DFT results

Crystal	Symmetry	System	Method	Remark	Substitution energy E_sub [eV]
γ-gallium monoselenide	R3m, no. 160	Na_Ga (site 1 of 2), 1 in 14	HSE06+D3(BJ)	doubtful: it includes the strain energy of another functional's geometry	0.43
ZrNi2Si2 (zirconium nickel silicide)	I4/mmm, no. 139	Co_Si, 1 in 10	SevenNet-0 (machine-learned potential)	-	1.59
Sr5BiAs2	Fmmm	Zn substituting for As, 1 in 8	SOGGA11	doubtful: it includes the strain energy of another functional's geometry	3.35
ordered In0.25Ga0.75P0.5Sb0.5	P-4m2, no. 115	Ge_Ga (next to 4 Sb), 1 in 12	optB88-vdW	-	0.83
ordered MoS1.25Se0.5Te0.25	-	Sb_Se (site 2 of 2) in a sheet, 1 in 8	HSE06	-	2.12
Ta2W3S5Se5	Cm, no. 8	P_Se (site 1 of 5), 1 in 15	vdW-DF-cx	doubtful: it includes the strain energy of another functional's geometry	1.19
ordered inverse spinel dizinc titanate	-	Ag_Zn (6-fold site), 1 in 8	MACE-MPA-0 (machine-learned potential)	-	3.21
Ca2Zn7Al	P-4m2	La substituting for Ca, 1 in 8	r2SCAN	-	-0.75
HfTi2N (hafnium titanium nitride)	Cmmm, no. 65	Pb_Ti, 1 in 18	HSE06	-	3.53
TaNb2W5 intermetallic	I4/mmm, no. 139	Sc_Ta, 1 in 4	r²SCAN-L	-	1.38
Hf5Ti2C7 (hafnium titanium carbide)	P-1, no. 2	Zr_Hf (site 3 of 3), 1 in 10	r²SCAN+D3(BJ)	-	0.19
Sr2Rh4ZnGa3 intermetallic	C222, no. 21	Sn_Ga (4-fold site), 1 in 9	PBEsol	-	0.02
pyrochlore lanthanum stannate	-	Na_Sn, 1 in 8	HSE06	doubtful: it includes the strain energy of another functional's geometry	8.56
ordered In0.75Ga0.25As	Pmm2, no. 25	Pb_In (site 2 of 2), 1 in 12	optB88-vdW	doubtful: it includes the strain energy of another functional's geometry	0.93
SrAg2SiTe4	I222	Sb substituting for Si, 1 in 4	r2SCAN	-	1.11
diarsenic triselenide (As2Se3)	C2/m, no. 12	Ir_As (3-fold site), 1 in 12	PBEsol	doubtful: it includes the strain energy of another functional's geometry	0.81
FePt2Ni intermetallic	P4/mmm, no. 123	In_Fe, 1 in 8	r2SCAN	-	-0.25
NbW2S3Se3	P3m1, no. 156	vanadium replacing Nb, 1 in 4	PET-OMat-S (machine-learned potential)	doubtful: it includes the strain energy of another functional's geometry	0.30
Li4Pt3Si (lithium platinum silicide)	R32, no. 155	Bi_Si, 1 in 4	LDA	doubtful: it includes the strain energy of another functional's geometry	3.08
MgHg3Zn2Te6 (magnesium mercury zinc telluride)	P3m1, no. 156	Al_Hg (site 1 of 3), 1 in 9	HSE06	doubtful: it includes the strain energy of another functional's geometry	0.17
SrPt4As6	C2/c	Te substituting for As (site 1 of 3), 1 in 24	MS0	doubtful: it includes the strain energy of another functional's geometry	0.69
In5Ga2Sb7 (indium gallium antimonide)	I-4m2, no. 119	Si_Sb (site 3 of 4), 1 in 14	LDA	-	1.01
Ti2Ir2Co2ZnIn	P-4m2	Sn substituting for In, 1 in 4	optB88-vdW	doubtful: it includes the strain energy of another functional's geometry	-0.13
BaHf4S8	R-3m	N substituting for S (site 2 of 2), 1 in 16	optPBE-vdW	doubtful: it includes the strain energy of another functional's geometry	-0.04